First-principles data

DFT (PBEsol) predicts that In at the Al position (In<sub>Al</sub>) (site 1 of 3) in Pd<sub>4</sub>NiAl<sub>5</sub> intermetallic (P4/mmm, no. 123) (1 in 20) has a substitution energy E<sub>sub</sub> of 1.03 eV.

r2SCAN+rVV10 gives Co at the Pd position (Co<sub>Pd</sub>) in MgScPd<sub>4</sub>Ga<sub>2</sub> intermetallic (P4/mmm, no. 123) (1 in 16) (remark: doubtful: it includes the strain energy of another functional's geometry) a substitution energy E<sub>sub</sub> of 1.17 eV.

MACE-MPA-0 (machine-learned potential) predicts that Cu at the Cd position (Cu<sub>Cd</sub>) (site 1 of 2) in magnesium cadmium sulfide Mg<sub>5</sub>Cd<sub>3</sub>S<sub>8</sub> (P-4, no. 81) (1 in 6) has a substitution energy E<sub>sub</sub> of 1.17 eV.

r2SCAN meta-GGA gives Sr at the Ti position (Sr<sub>Ti</sub>) in LT-TiPtGe (1 in 8) a substitution energy E<sub>sub</sub> of 2.87 eV.

HSE06 hybrid DFT predicts that Pb substituting for Ge in Ag2CdGeS4 (Pna21) (1 in 4) has a substitution energy E<sub>sub</sub> of 1.24 eV.

r2SCAN meta-GGA gives Cl at the O position (Cl<sub>O</sub>) (1-fold site) in strontium iron chromium oxide SrFeCr<sub>2</sub>O<sub>8</sub> (P-3, no. 147) (1 in 24) a substitution energy E<sub>sub</sub> of 0.86 eV.

r2SCAN meta-GGA gives Ga at the Ni position (Ga<sub>Ni</sub>) in L12 Ni<sub>3</sub>Fe (1 in 24) a substitution energy E<sub>sub</sub> of -0.12 eV.

DFT (PBEsol) gives Se substituting for S (next to 4 Bi) in CsCuBi2S4 (P21/m) (1 in 16) a substitution energy E<sub>sub</sub> of 0.06 eV.

r2SCAN meta-GGA predicts that Mn at the Ti position (Mn<sub>Ti</sub>) in chromium titanium tantalum carbide Cr<sub>2</sub>TiTa<sub>2</sub>C<sub>5</sub> (R3m, no. 160) (1 in 4) (remark: not the ground state) has a substitution energy E<sub>sub</sub> of 2.91 eV.

r2SCAN-L predicts that Bi at the Si position (Bi<sub>Si</sub>) in iron monosilicide (Pm-3m, no. 221) (1 in 16) (remark: doubtful: it includes the strain energy of another functional's geometry) has a substitution energy E<sub>sub</sub> of 5.86 eV.

r2SCAN+rVV10 gives Fe at the Ti position (Fe<sub>Ti</sub>) in TiSn<sub>3</sub>SSe<sub>7</sub> (P3m1, no. 156) (1 in 4) a substitution energy E<sub>sub</sub> of 3.50 eV.

BEEF-vdW predicts that Ba at the Ca position (Ba<sub>Ca</sub>) in SrCaPd<sub>4</sub>Sn<sub>2</sub> intermetallic (P-6m2, no. 187) (1 in 4) (remark: doubtful: it includes the strain energy of another functional's geometry) has a substitution energy E<sub>sub</sub> of 0.53 eV.